* Mg6La4CuAg in Fmm2: GGA-PBEsol longitudinal wave speed c_L in a polycrystal 3.754 km s⁻¹, speed of sound (shear waves, polycrystal) 2.051 km s⁻¹, elastic-constant Debye temperature T_D 231.6 K
* ZrTiNi6 in Cmmm: GGA-PBEsol longitudinal wave speed c_L in a polycrystal 6.030 km s⁻¹, speed of sound (shear waves, polycrystal) 3.108 km s⁻¹, elastic-constant Debye temperature T_D 452.3 K